Computed values

the gas-phase ion-pair dissociation e⁻ + BF2(OH2) → BF(OH2)⁺ + F⁻ + e⁻ was studied in r2SCAN-D4//ωB97X-D3(BJ) (remark: not checked against measurements), where its Eth (thermochemical, 0 K) equals 9.75 eV. N on Ge's site in diamond-cubic Ge (space group Fd-3m) (charge -1, no free-carrier scattering, 1e20 defects/cm³) was studied in HSE06 (partly with r2SCAN force constants) + T-matrix and Boltzmann transport (remark: the same calculation in r2SCAN missed its lab check on dopants that give free carriers; from a small supercell, whose images affect the defect strongly; the force constants are rough), where its average phonon-defect scattering rate at 0.5 THz due to force-constant changes only equals 0.049 ns⁻¹, its average phonon-defect scattering rate at 1 THz due to force-constant changes only equals 0.86 ns⁻¹, its average phonon-defect scattering rate at 1.5 THz due to force-constant changes only equals 5.6 ns⁻¹, its average phonon-defect scattering rate at 2 THz due to force-constant changes only equals 28 ns⁻¹, its average phonon-defect scattering rate at 3 THz due to force-constant changes only equals 25 ns⁻¹ and its average phonon-defect scattering rate at 4 THz due to force-constant changes only equals 28 ns⁻¹. Within HISS, Au on Ga's site in InGaZnO4 (space group P2/m) (with its cations ordered, net spin 1 μB at charge +1 and 0 μB at charge 0) (remark: such values missed their lab check) is found to have a 0 K emission peak width (FWHM) for capture of a CBM electron by the +1 charge state of 0.47 eV. Within transition-state theory on r2SCAN+rVV10, (cyclopentadienyl)trimethoxohafnium adsorbed on Cu (111), bare (0.88 nm² cell, gas at 10 Pa) is found to have a common logarithm of the fraction of sites occupied by the intact molecule at equilibrium at 250 °C, disregarding reactions of -3.9. a single Mo adatom on Zn(0001) was studied in DFT-PBEsol (remark: the same calculation in r2SCAN+rVV10 missed its lab check on metal adatoms; functionals disagree on its spin), where its Ead, free-atom reference (negative for exothermic adsorption) equals -2.995 eV. the gas-phase protolysis Rh(CH2CHCHCH2)Cp + N2H4 → Rh(CH2CHCHCH2)(NH2NH) + CpH was studied in PBE0-D3(BJ)//ωB97X-D3(BJ) (remark: the same calculation in ωB97M-V missed its lab check on activation energies; the saddle lies below the separated products), where its enthalpy barrier at 298 K with respect to the free reactants on the singlet potential energy surface equals 124.8 kJ mol⁻¹. Within DFT-r2SCAN, the (31-43) twin interface in Hf (hcp) (remark: not checked against measurements; may depend on the cell's size; the boundary is a wide layer) is found to have a separation energy per unit area with respect to the crystal's relaxed free surfaces of 3.23 J/m2. the reaction Ru(C6H6)* → Ru(cyclo[CCHCHCHCHCH])* + H* on Ru(0001) was studied in r2SCAN+rVV10//rev-vdW-DF2 (remark: this method puts whole depositions too far uphill), where its energy change of the surface reaction, each species adsorbed on its own equals -0.34 eV. One impact of a neutral 25 eV Ar atom on bare Si(100), with buckled dimers (p(2×2)) (incident along the normal, aimed at a point 0.1 Å from the middle of the widest gap between the top atoms, on a line that passes 2.00 Å from Si 1.4 Å below the top and 0.10 Å from Si 2.7 Å below the top, slab at 0 K, depths below the host's highest atom, negative above it) was studied in r2SCAN molecular dynamics (remark: the slab is thin for this impact; one trajectory, not a mean), where its projectile depth position (t = 36 fs) equals 1.30 Å, its projectile depth position (t = 50.5 fs) equals 1.71 Å, its projectile depth position (t = 214.5 fs) equals 2.89 Å, its projectile depth position (t = 382.5 fs) equals 1.62 Å, its projectile depth position (t = 547.5 fs) equals -0.21 Å and its projectile depth position (t = 682.5 fs) equals -2.75 Å. Within r2SCAN+rVV10, an adsorbed Cu6 cluster on the basal plane of monolayer 1T-SnS2 (lowest flat-lying form) (remark: the flat form isn't level) is found to have a minimum intra-cluster Cu-Cu bond length of 2.32 Å, a shortest adsorbate–S(surface) distance of 2.16 Å, a total Bader charge of the cluster of 1.49 e, a cluster net spin magnetic moment from Hirshfeld analysis of 0.0 μB and a cluster adhesion energy referenced to the unrelaxed gas-phase cluster in its supported shape (positive means bound) of 6.66 eV. Within DFT-r2SCAN, the 13 non-hydroxyl O atoms (those within 4 Å of the defect) at interstitial H (charge +1; as a hydroxyl; nearest metals In at 2.4 Å, Ga at 2.6 Å, In at 2.7 Å, In at 2.9 Å and Ga at 3.2 Å) in a-In-Ga-O (cation ratio In:Ga = 3:1) (remark: not checked against measurements; a learned potential made the glass; without the cell's charged background, about 0.2 eV higher per unit of positive charge) is found to have an average defect-induced change in the initial-state O 1s binding energy of the same atoms of 0.13 eV. Within rev-vdW-DF2, the reaction Rh(CH2CHCHCH2)(Cp)* + O* → Rh(cyclo[CCHCHCHCH])(CH2CHCHCH2)* + OH* on Rh(211) (remark: this method missed its lab check; DFT didn't follow the whole path) is found to have an activation energy relative to the separately adsorbed reactants of 1.64 eV.